Simulation summary

PBEsol predicts that substitutional Ag on Mo sites at the (112)[1-10] symmetric tilt grain boundary of C11b-MoSi2 (one solute atom per 0.82 nm²) (remark: not checked against measurements) has an impurity segregation energy at the most favourable site with respect to a substitutional lattice site in bulk MoSi2 (negative = exothermic) of -0.78 eV.